VInPb2O6 in #25 | DFT (LDA) | atomic volume: 14.0 Å3/atom
Ga3CuSm in #119 | DFT-PBE | net magnetic moment μ: 1.16 μB per atom
molybdenum diarsenide (MoAs2) in #12, in the NbAs2 lattice | DFT-PBE | DOS within ~0.2 eV of E_F: 0.458 states/eV per atom
hcp ruthenium metal in #194, -2.4% equibiaxial strain in (10-10) | PET-OMat-S (machine-learned potential) | lowest zone-center optical phonon frequency (negative if imaginary): 205.8 cm-1
Be3Cd2S4Te in #160 | DFT-PBE | atomic volume: 20.3 Å3/atom
ZnMg2O3 in #164, -2% equibiaxial strain in (0001) | PBEsol+U | calculated band gap: 3.71 eV
CuNb2 in #123 | revPBE (remark: doubtful: it includes the strain energy of another functional's geometry) | E_form: 0.63 eV atom⁻¹
zinc(II) oxide (ZnO) in #216 | GW (G0W0@PBE) | calculated band gap: 1.81 eV; vs experiment: band gap 3.27 eV (zinc blende)